Simulation summary

Compound & Space group & System & Method & Remark & Result & expt. \\
\hline
Ba$_3$Nb$_4$O$_{12}$ & #229 & - & HSE06 hybrid DFT & doubtful & density of states within about 0.4 eV of the Fermi energy 0.149 states/eV per atom & - \\
Cd$_3$Hg$_2$ZnSe$_6$ & #6 & In$_\text{Hg}$ (site 2 of 2), 1/4 substitution & HSE06 hybrid DFT & - & computed largest energy gap near the Fermi level 0.755 eV; computed energy gap between occupied and unoccupied states 0.000 eV & - \\
Hf3Ta2Ga3 & P63/mcm & Ge substituting for Ga, 1 in 12 & HSE06 hybrid DFT & - & substitutional energy -0.82 eV & - \\
Ca2MgGa3Al4 & P-4m2 & neutral Mg-on-Ca antisite, 30-atom cell, from the pure elements & r2SCAN+rVV10+SOC & doubtful: it includes the strain energy of another functional's geometry & E$_{form}$ 2.00 eV & - \\
In$_3$Ga$_5$Se$_6$S$_2$ & #6 & Zn$_\text{Ga}$ (site 4 of 5), 1/10 substitution & PET-OMat-S+D3(BJ) (machine-learned potential) & - & substitutional energy 0.39 eV & - \\
TaNb$_4$Si$_3$ & #15 & neutral V$_\text{Nb}$, supercell size: 32 atoms & r2SCAN+SOC & - & density of states within about 0.4 eV of the Fermi energy 0.543 states/eV per atom & - \\
Rb$_4$KNaAs$_2$ & #187 & - & HSE06 hybrid DFT & - & ΔH$_f$ -0.34 eV/atom & - \\
SrZn$_2$ & #191 & - & MVS & - & density of states within about 0.2 eV of the Fermi energy 0.698 states/eV per atom; mean magnitude of the group velocity on the Fermi surface 6.372 10⁵ m/s & - \\
chalcopyrite silver aluminum telluride & - & Lu$_\text{Ag}$, 1/10 substitution & DFT (PBEsol) & - & computed largest energy gap near the Fermi level 1.058 eV; computed energy gap between occupied and unoccupied states 0.000 eV & undoped AgAlTe2 (chalcopyrite, I-42d): band gap 2.27 eV (300 K) \\
Hf$_3$ZrS$_7$Te & #156 & As$_\text{S}$ (site 4 of 7), 1/28 substitution & rVV10 & - & substitutional energy 2.77 eV & - \\
SrCo$_2$Al$_9$ & #191 & Au$_\text{Co}$, 1/4 substitution & SG4 & - & density of states within about 0.4 eV of the Fermi energy 0.280 states/eV per atom & - \\
TaSn$_2$Se$_6$ & - & neutral V$_\text{Se}$ (next to 1 Sn and 2 Ta) in a sheet, supercell size: 27 atoms & r2SCAN meta-GGA & - & thickness between the outermost atoms 3.579 Å; mean outward NN displacement Δr around the defect 0.408 Å; greatest distance moved by any host atom 0.601 Å & - \\
Cu3Au-type Pd$_3$Sn & - & Ca$_\text{Sn}$, 1/8 substitution & r2SCAN meta-GGA & - & a 4.019 Å; average distance from the dopant site to its 12 nearest neighbors 2.898 Å; atomic volume change ΔΩ/Ω$_0$ 0.829 % & - \\
NbW$_5$Mo$_2$ & #139 & neutral Mo$_\text{Nb}$, supercell size: 32 atoms & HSE06 hybrid DFT & - & density of states within about 0.4 eV of the Fermi energy 0.342 states/eV per atom & - \\
Sr$_2$FeTaO$_6$ & #225 & - & r2SCAN meta-GGA & not the ground state & a 7.954 Å & - \\
Y$_4$SiSe$_3$ & #139 & - & OFR2 & - & density of states within about 0.4 eV of the Fermi energy 0.348 states/eV per atom & - \\
Sc3Te2Se2 & C2/m & (110) surface, 3.7 Å film & DFT (PBEsol) & - & surface energy per unit area 0.70 J/m2 & - \\
Zr$_6$NO & #148 & As$_\text{N}$, 1/4 substitution & r2SCAN meta-GGA & - & density of states within about 0.4 eV of the Fermi energy 0.612 states/eV per atom & - \\
V9Ir & C2/m & (010) surface, 6.3 Å film & DFT (PBEsol) & - & density of states within about 0.2 eV of the Fermi energy 1.380 states/eV per atom & - \\
(110)-oriented TaFeRhZn surface & #216 & 10.6 Å thick film & DFT (PBEsol) & - & vacuum work function 4.77 eV & - \\
BaSrGe$_2$N$_4$ & #82 & - & AM05 & - & ΔH$_f$ -0.68 eV/atom & - \\
Ba5SrTiO8 & Immm & - & SevenNet-l3i5+D3(BJ) (machine-learned potential) & doubtful: the cell and its end members may not have kept one structure & enthalpy of mixing ΔH$_{mix}$ from the Fm$\bar{3}$m end members Sr$_6$TiO$_8$ and Ba$_6$TiO$_8$ 14.89 meV per atom & - \\
TiPdP & - & film with its surfaces parallel to the (001) planes, around 11 Å in thickness, indices relative to the ordered structure's axes, outermost Ti exchanged for V & DFT (PBEsol) & - & density of states within about 0.2 eV of the Fermi energy 0.823 states/eV per atom; electron spin polarization in an energy window around E$_F$ 2.23 %; largest on-site spin moment 1.618 μ_B & - \\
BaMgInGa$_3$ & #156 & - & SOGGA11 & - & ΔH$_f$ -0.36 eV/atom & - \\